DFT results

* orthorhombic Ni5Fe2Mn (C222, no. 21): DFT-PBEsol volume 10.9 Å³ per atom
* trigonal Bi4SnTe7 (P-3m1, no. 164), ε_biax = +0.75% in the (0001) plane: rev-vdW-DF2 volume 34.5 Å³ per atom
* trigonal Zn6S5Se (P3m1, no. 156): PET-MAD-S 1.6 (machine-learned potential) volume 20.1 Å³ per atom
* SnGeSi2O8 (P1): DFT-PBEsol volume 15.4 Å³ per atom